LDA run on rhombohedral Cd2Al4S7O (R3m, #160) (remark: doubtful: it includes the strain energy of another functional's geometry) finished: energy of mixing ΔE_mix (reference states: CdAl2O4 and CdAl2S4, both in space group Fd-3m) = 86.08 meV per atom